Calculations on IrCo2Ni (P4/mmm) (at 4 GPa) with PBE yield a mean density of states in a window of roughly ±0.2 eV centred on E_F of 1.517 states/eV per atom, an avg. Fermi velocity v_F of 2.587 10⁵ m/s, a DOS spin polarization near E_F of -33.80 % and a largest on-site spin moment of 1.501 μB.

Calculations on orthorhombic MgHg2PbO4 (Pmmm) (at 3 gigapascals) with PBE (remark: doubtful) yield a mean density of states in a window of roughly ±0.2 eV centred on E_F of 0.108 states/eV per atom.

With PBE, we obtain for tetragonal Na2FeCoAs2 (P-4m2) a mean density of states in a window of roughly ±0.2 eV centred on E_F of 0.457 states/eV per atom.

Calculations on monoclinic LiAgCuTe2 (C2/m) with PBE+D2 yield a mean density of states in a window of roughly ±0.2 eV centred on E_F of 0.362 states/eV per atom.

Calculations on orthorhombic Ag3Cu3SnSb (Pmm2) (at 4 gigapascals) with PBE yield a mean density of states in a window of roughly ±0.2 eV centred on E_F of 0.220 states/eV per atom.

With PBEsol, we obtain for orthorhombic TiTaRe2 (Pmmm) (+2% biaxial (010) strain at constant perpendicular cell length) a mean density of states in a window of roughly ±0.2 eV centred on E_F of 0.520 states/eV per atom, a strain energy of 21.12 meV per atom and a direction-averaged in-plane stress σ_ip (positive for tension) of 10.82 GPa.

Calculations on orthorhombic V6BC3 (Amm2) with r²SCAN yield a mean density of states in a window of roughly ±0.2 eV centred on E_F of 0.483 states/eV per atom.

Calculations on orthorhombic PtCoGeSi (Pmc21) (under uniaxial strain of -3% in the [100] direction) with AM05 yield a mean density of states in a window of roughly ±0.2 eV centred on E_F of 0.304 states/eV per atom.

With PBE+D3(BJ), we obtain for trigonal Re2S3Te (P3m1) (in the Nb2S3Te lattice) a mean density of states in a window of roughly ±0.2 eV centred on E_F of 0.872 states/eV per atom.

Calculations on rhombohedral PdIn (R-3m) with PBEsol yield a mean density of states in a window of roughly ±0.2 eV centred on E_F of 0.383 states/eV per atom and an avg. Fermi velocity v_F of 8.369 10⁵ m/s.

Calculations on WZrRuN3 (P-6) with PBEsol yield a mean density of states in a window of roughly ±0.2 eV centred on E_F of 0.701 states/eV per atom.

With PBE, we obtain for monoclinic TaNb2N3 (Cm) (under uniaxial strain of +0.75% in the [010] direction) a mean density of states in a window of roughly ±0.2 eV centred on E_F of 0.084 states/eV per atom.

With vdW-DF-C09, we obtain for WHfS2Te2 (P-6m2) (-3% biaxial strain in the (0001) plane) a mean density of states in a window of roughly ±0.2 eV centred on E_F of 0.516 states/eV per atom.

Calculations on tetragonal Nb3Mo3C4 (P4mm) (at 2.5 gigapascals) with SCAN yield a mean density of states in a window of roughly ±0.2 eV centred on E_F of 0.446 states/eV per atom.

Calculations on rock-salt InP (Fm-3m) with LDA yield a mean density of states in a window of roughly ±0.2 eV centred on E_F of 0.515 states/eV per atom and an avg. Fermi velocity v_F of 7.836 10⁵ m/s.

Calculations on IrPt2NiSi4 (Pm) (+3% biaxial strain in the (100) plane, other dimensions held) with PBEsol yield a mean density of states in a window of roughly ±0.2 eV centred on E_F of 0.291 states/eV per atom, a strain energy of 32.76 meV per atom and a direction-averaged in-plane stress σ_ip (positive for tension) of 11.56 GPa.

Calculations on rhombohedral AgInO3 (R3m) with PBEsol yield a mean density of states in a window of roughly ±0.2 eV centred on E_F of 0.293 states/eV per atom.

Calculations on orthorhombic HfNiSi2 (Pmn21) with r²SCAN yield a mean density of states in a window of roughly ±0.2 eV centred on E_F of 0.278 states/eV per atom.

Calculations on monoclinic TiPtTe4 (P2/m) with vdW-DF2 yield a mean density of states in a window of roughly ±0.2 eV centred on E_F of 0.524 states/eV per atom, a DOS spin polarization near E_F of 27.77 % and a largest on-site spin moment of 0.221 μB.

Calculations on trigonal TaMoS2Te2 (P3m1) with rVV10 yield a mean density of states in a window of roughly ±0.2 eV centred on E_F of 0.582 states/eV per atom, a Hill-averaged shear modulus G_H of 26.50 GPa, a modulus of elasticity (Hill average) of 67.08 GPa, an elastic stiffness c11 of 140.9 GPa, an elastic stiffness c12 of 41.74 GPa and an elastic stiffness c13 of 13.36 GPa.

Calculations on KLiBi2O6 (R3m) with r²SCAN yield a mean density of states in a window of roughly ±0.2 eV centred on E_F of 1.077 states/eV per atom.

With rev-vdW-DF2, we obtain for trigonal PbGe2SnTe5 (P3m1) (at 1 gigapascals) (remark: doubtful) a mean density of states in a window of roughly ±0.2 eV centred on E_F of 0.494 states/eV per atom.

With PBE, we obtain for monoclinic Cr2HfTiN4 (P2/m) (shear strain of +1.2% between the [100] and [010] directions) a mean density of states in a window of roughly ±0.2 eV centred on E_F of 0.256 states/eV per atom, a DOS spin polarization near E_F of -70.17 %, a largest on-site spin moment of 2.331 μB, a strain energy of 0.716 meV per atom and a shear component of the stress tensor of 1.966 GPa.

With AM05, we obtain for tetragonal IrCoNiSi6 (I4mm) (-3% biaxial strain parallel to (001)) a mean density of states in a window of roughly ±0.2 eV centred on E_F of 0.267 states/eV per atom.

With LDA, we obtain for cubic Ta3Cu (Pm-3m) a mean density of states in a window of roughly ±0.2 eV centred on E_F of 1.155 states/eV per atom and an avg. Fermi velocity v_F of 3.733 10⁵ m/s.

With PBEsol, we obtain for cubic Li2PtIn (F-43m) a mean density of states in a window of roughly ±0.2 eV centred on E_F of 0.364 states/eV per atom and an avg. Fermi velocity v_F of 8.562 10⁵ m/s.

Calculations on orthorhombic CoNiGe2 (Pmn21) (+2% biaxial strain parallel to (001)) with r²SCAN yield a mean density of states in a window of roughly ±0.2 eV centred on E_F of 0.369 states/eV per atom.

Calculations on orthorhombic Al4TeSeP2 (Fmm2) (at 6 gigapascals) with PBE yield a mean density of states in a window of roughly ±0.2 eV centred on E_F of 0.338 states/eV per atom.

With PBEsol, we obtain for cubic Ti4C3N (Pm-3m) (+1.6% biaxial strain parallel to (001)) a mean density of states in a window of roughly ±0.2 eV centred on E_F of 0.228 states/eV per atom, a strain energy of 9.347 meV per atom and a direction-averaged in-plane stress σ_ip (positive for tension) of 9.408 GPa.

Calculations on rhombohedral NbTaS4 (R3m) (at 1.5 gigapascals) with vdW-DF-C09 yield a mean density of states in a window of roughly ±0.2 eV centred on E_F of 0.799 states/eV per atom.

With WC, we obtain for cubic PtCu3 (Pm-3m) a mean density of states in a window of roughly ±0.2 eV centred on E_F of 0.470 states/eV per atom and an avg. Fermi velocity v_F of 5.113 10⁵ m/s.

With TPSS, we obtain for orthorhombic Ta2AsP (Imm2) a mean density of states in a window of roughly ±0.2 eV centred on E_F of 0.135 states/eV per atom.